Simulation summary

We ran r²SCAN+rVV10 on KNa₄I₄Cl [#87] and found that its magnetic moment per atom is 0.0 μB per atom.
We ran DFT-r2SCAN on Mg₂PaN₃ [#12] and found that its calculated Kane energy at the minimum direct band gap is 0.00 eV.